DFT-HSE06 predicts that a neutral V(Al) center (site 3 of 3) in tetragonal Al5 In1 (No. 123) (In-rich limit, 54-atom supercell) (remark: doubtful: it includes the strain energy of another functional's geometry) has a formation energy of 0.29 eV.
OFR2 predicts that a neutral Mo(Ti) center (10-fold site) in orthorhombic B4 Mo2 Ti3 W1 (No. 38) (30-atom simulation cell, with respect to the elemental phases) (remark: doubtful: it includes the strain energy of another functional's geometry) has a formation energy of 0.13 eV.
DFT-PBEsol predicts that a neutral P vacancy (site 2 of 4) in In3Ga2P4As (Cm) (30-atom cell, from the pure elements) (remark: doubtful) has a formation energy of 2.60 eV.
DFT-PBEsol gives a neutral Ni(Hf) center in hexagonal B1 Hf3 Ni2 Rh3 (No. 189) (27-atom simulation cell, with respect to the elemental phases) a formation energy of 2.18 eV.
MS-PBEl predicts that a neutral V(La) center (site 2 of 2) in monoclinic La2 O6 Sc1 Y1 (No. 6) (30-atom simulation cell, with respect to the elemental phases) (remark: doubtful: it includes the strain energy of another functional's geometry) has a formation energy of 10.32 eV.
DFT-r2SCAN gives a neutral V(Al) center in hexagonal Al1 Nb1 Ni2 (No. 194) (32-atom simulation cell, with respect to the elemental phases) a formation energy of 3.35 eV.
MACE-MPA-0 (machine-learned potential) predicts that a neutral O vacancy (next to 1 Ga, 1 Sb and 1 Ta) in Ga2TaSbO8 (Cmmm) (24-atom cell, from the pure elements) has a formation energy of 3.53 eV.
OFR2 predicts that a neutral Zr vacancy in HfZrSe3Te (P-3m1) (36-atom cell, from the pure elements) (remark: doubtful: it includes the strain energy of another functional's geometry) has a formation energy of 4.95 eV.
DFT (LDA) gives a neutral As vacancy in CdIn2SiAs4 (I-42m) (32-atom cell, from the pure elements) (remark: doubtful: it includes the strain energy of another functional's geometry) a formation energy of 2.70 eV.
DFT (LDA) gives a neutral V(As) center in trigonal Al3 As1 Ga1 N3 (No. 156) (32-atom simulation cell, with respect to the elemental phases) (remark: doubtful: it includes the strain energy of another functional's geometry) a formation energy of -0.23 eV.
DFT-r2SCAN predicts that a neutral Pt(i) center in rhombohedral Ga3 Pt3 Sc1 (No. 148) (28-atom simulation cell, with respect to the elemental phases) has a formation energy of 1.08 eV.
r²SCAN+D3(BJ)-ATM predicts that a neutral Na vacancy in NaBiF6 (R-3) (32-atom cell, from the pure elements) (remark: doubtful: it includes the strain energy of another functional's geometry) has a formation energy of 8.45 eV.
DFT-HSE06 predicts that a neutral V(Nb) center in trigonal Ba3 Nb2 O9 Sc1 (No. 164) (30-atom simulation cell, with respect to the elemental phases) (remark: doubtful: it includes the strain energy of another functional's geometry) has a formation energy of 13.84 eV.
DFT-PBEsol gives a neutral V(Ge) center (site 1 of 3) in tetragonal Ge4 Pd1 Rh3 Sr2 (No. 115) (30-atom simulation cell, with respect to the elemental phases) a formation energy of 1.81 eV.
DFT-HSE06 predicts that a neutral V(N) center in orthorhombic Hf1 N1 Zr2 (No. 71) (36-atom simulation cell, with respect to the elemental phases) (remark: doubtful: it includes the strain energy of another functional's geometry) has a formation energy of 4.51 eV.
DFT-r2SCAN gives a neutral O(i) center in tetragonal Ca2 Ga1 P3 Pt7 (No. 119) (26-atom simulation cell, with respect to the elemental phases) a formation energy of -1.85 eV.
DFT-r2SCAN gives a neutral Cs vacancy in Cs2Te3 (Immm) (35-atom cell, Cs-rich) a formation energy of 2.82 eV.
DFT-r2SCAN gives a neutral Ga-on-P antisite (site 2 of 2) in Ga4NP2As (Pm) (32-atom cell, from the pure elements) a formation energy of 2.50 eV.
DFT-PBEsol gives a neutral V(Nb) center (site 2 of 2) in hexagonal Au1 C2 Nb4 Zn1 (No. 187) (32-atom simulation cell, with respect to the elemental phases) a formation energy of 4.09 eV.
DFT-HSE06 gives a neutral V(Cu) center in tetragonal Cu4 Pd1 Pt4 (No. 139) (27-atom simulation cell, with respect to the elemental phases) (remark: doubtful: it includes the strain energy of another functional's geometry) a formation energy of 1.49 eV.
optB88-vdW predicts that a neutral V(Ga) center (12-fold site) in hexagonal Cu4 Ga6 La1 (No. 187) (33-atom simulation cell, with respect to the elemental phases) (remark: doubtful: it includes the strain energy of another functional's geometry) has a formation energy of 0.31 eV.
DFT-PBEsol gives a neutral V(O) center (site 2 of 5) in triclinic O5 Se2 Tl2 (No. 1) (27-atom simulation cell, with respect to the elemental phases) a formation energy of 1.87 eV.
DFT-HSE06 predicts that a neutral V(Ge) center in rhombohedral Ge2 Mg2 Rh3 (No. 166) (28-atom simulation cell, with respect to the elemental phases) (remark: doubtful: it includes the strain energy of another functional's geometry) has a formation energy of 3.19 eV.
DFT-PBEsol gives a neutral Hg interstitial in MgHgSe2 (P21/m) (32-atom cell, from the pure elements) a formation energy of 1.70 eV.